First-principles data

Ti3Ta2Ru4Cu (P4mm) | MACE-MPA-0 (machine-learned potential) | formation energy from the elements: -0.47 eV/atom
LaOH (Fddd), 6 GPa | hybrid DFT (HSE06) | calculated E_g (direct): 3.246 eV